| Compound | System | Method | Remark | log10 uptake rate on W(110) minus log10 uptake rate on Si3N4 at 150 °C | log10 uptake rate on W(110) minus log10 uptake rate on Si3N4 at 250 °C | log10 uptake rate on W(110) minus log10 uptake rate on Si3N4 at 350 °C |
|---|---|---|---|---|---|---|
| adsorbate-free W(110) against non-crystalline Si3N4 with 4.3 NH2 and 4.3 NH per square nanometre | initial uptake of Mo(CO)6 with no inhibitor, precursor supplied at 10 Pa | transition-state theory on r2SCAN+rVV10 (no better than guessing on published processes) | this method missed its lab check on sticking probabilities; first steps on ideal surfaces, not a film's selectivity; one patch of a glass that a learned potential made; the slab has a lower form; this approach missed its lab check on selectivity; uptake on W(110) may be too high | 11.8 | 10.3 | 9.3 |